DFT results

The (001) surface of Fe4Ir (I4/m) was studied in DFT (r2SCAN), where its surface energy σ equals 2.72 J/m^2.
Sm3ThAs4 (Cmmm) was studied in r²SCAN+rVV10 (remark: 4f moments left out), where its total magnetic moment per atom equals 0.00 μ_B/atom.
Within DFT (r2SCAN), the (201) facet of Nb6PtCu (Pm-3) is found to have a surface energy σ of 2.56 J/m^2.
Within r²SCAN+rVV10, Mg3WO6 (P21/c) is found to have a heat of formation of -2.77 eV per atom.
Rb4OI (Cmcm) was studied in r²SCAN+rVV10, where its monolayer ionization potential equals 2.60 eV, its vacuum potential step across an isolated monolayer equals 0.00 eV, its calculated Eg(monolayer) − Eg(bulk) equals 0.00 eV and its areal magnetization of an isolated monolayer equals 0 μB per nm².
H(i) in Sn5Se4 (P21/c) was studied in the study of a defect (r²SCAN+rVV10, against HSE06's band edges), where its defect formation energy (DFE) with EF at the center of the band gap, under defect-favoring growth conditions equals 1.11 eV.
The (102) facet of Hf2Zn (I4/mmm) was studied in DFT (r2SCAN), where its surface energy σ equals 2.02 J/m^2.
F(i) in CaSn(BO3)2 (R-3) was studied in r²SCAN, against HSE06's band edges, where its donor ionization energy equals 4.74 eV.